| Crystal | Functional | Remark | Result |
|---|---|---|---|
| AlSb(110) (F-43m) on top of ZnGa2O4(110) (Fd-3m) | r2SCAN+rVV10 | - | work of separation 1.54 J/m²; shortest distance across 1.80 Å; interface dipole -0.06 eV |
| Zr(0001) (P63/mmc) on top of LaRh(010) (Cmcm) | r2SCAN+rVV10 | - | work of separation 2.52 J/m²; shortest distance across 2.57 Å; contact potential 1.59 eV |
| Ag(001) on VSi2(11−21) (C40 structure) | r2SCAN+rVV10 | - | work of separation 1.98 J/m²; work of adhesion (at most twice the metal's surface energy) 1.98 J/m²; contact angle 58 degrees; spacing 2.07 Å |
| F-43m BAs(110) on P21/c Ca3WO6(10-1) | r2SCAN+rVV10 | - | work of separation 1.61 J/m²; shortest distance across 1.44 Å; interface dipole 2.19 eV |
| AlP(110) (F-43m) on top of CuInS2(110) (I-42d) | r2SCAN+rVV10 | - | work of separation 1.84 J/m²; shortest distance across 2.25 Å; interface dipole 0.09 eV |
| TiO2-ended SrTiO3(001)/Zn(0001) interface | r2SCAN+rVV10 | this method failed a lab check: a work of adhesion's change between two substrates | work of separation 0.69 J/m²; work of adhesion (at most twice the metal's surface energy) 0.69 J/m² |
| P63/mmc Zr(0001) on P6422 TaSi2(0001) | r2SCAN+rVV10 | - | work of separation 4.44 J/m²; shortest distance across 2.53 Å; contact potential 0.16 eV |
| TiH2(112) (I4/mmm) on top of Si3Ge(112) (P-4m2) [diamond structure (110)] | r2SCAN+rVV10 | this method failed a lab check: work of separation | work of separation 1.85 J/m² |
| Pt(100) (Fm-3m) on top of RbI(100) (Fm-3m) | r2SCAN+rVV10 | this method failed a lab check: work of separation | work of separation 0.78 J/m² |
| SrPd2(100) (Fd-3m) on top of CaHBr(001) (P4/nmm) | r2SCAN+rVV10 | this method failed a lab check: work of separation | work of separation 0.49 J/m² |
| RbCaF3(100) (Pm-3m) on top of CdZnTe2(001) (P-4m2) [zincblende (100)] | r2SCAN+rVV10 | - | work of separation 0.51 J/m²; shortest distance across 2.01 Å; interface dipole -1.49 eV |
| CdGeAs2(110) (I-42d) on top of InGaAs2(112) (P-4m2) [zincblende (110)], fit 2 | r2SCAN+rVV10 | - | work of separation 1.38 J/m²; shortest distance across 2.44 Å; interface dipole 0.04 eV |
| RuAl(111) (Pm-3m) on top of TaGe2(0001) (P6222) | r2SCAN+rVV10 | - | work of separation 4.54 J/m²; shortest distance across 2.37 Å; contact potential 0.11 eV |
| P-31m Ta2N(0001) on P-3m1 NiTe2(0001) | r2SCAN+rVV10 | - | work of separation 2.62 J/m²; shortest distance across 2.69 Å; contact potential 0.48 eV |
| Ta2C(0001)/Co(0001) interface | r2SCAN+rVV10 | this method failed its lab check | work of separation 5.36 J/m²; work of adhesion (at most twice the metal's surface energy) 5.10 J/m²; contact angle 0 degrees |
| CaGa4O7(20-1) (C2/c) on top of Bi2Te3(0001) (R-3m) | r2SCAN+rVV10 | - | work of separation 0.08 J/m²; shortest distance across 2.72 Å; interface dipole 0.92 eV |
| CuGaSe2(110) (I-42d) on top of CdTe(110) (F-43m) | r2SCAN+rVV10 | - | work of separation 0.30 J/m²; shortest distance across 2.70 Å; interface dipole 0.43 eV |
| Cu3TaSe4(110) (P-43m) on top of CdZnTe2(100) (P-4m2) [zincblende (110)] | r2SCAN+rVV10 | - | work of separation 0.52 J/m²; shortest distance across 2.47 Å; interface dipole 0.73 eV |
| NbN(10-10) (P-6m2) on top of PtTe2(0001) (P-3m1) | r2SCAN+rVV10 | - | work of separation 0.50 J/m²; shortest distance across 3.01 Å; contact potential 1.07 eV |
| ErMg(111) (Pm-3m) on top of PtTe(0001) (R-3m) | r2SCAN+rVV10 | - | work of separation 2.78 J/m²; shortest distance across 2.67 Å; contact potential -1.96 eV |
| CdS(11-20) (P63mc) on top of Ag2O(110) (Pn-3m) | r2SCAN+rVV10 | - | work of separation 0.99 J/m²; shortest distance across 2.26 Å; interface dipole 0.94 eV |
| InTe(100) (Fm-3m) on top of SrPd2(100) (Fd-3m) | r2SCAN+rVV10 | - | work of separation 1.61 J/m²; shortest distance across 2.59 Å; contact potential 1.95 eV |
| LaScO3(111) (Pnma) on top of RbHoSe2(10-14) (R-3m) | r2SCAN+rVV10 | - | work of separation 1.07 J/m²; shortest distance across 2.18 Å; interface dipole -1.26 eV |
| HoTl(100) (Pm-3m) on top of In(110) (I4/mmm) | r2SCAN+rVV10 | - | work of separation 2.28 J/m²; shortest distance across 3.16 Å; contact potential -0.60 eV |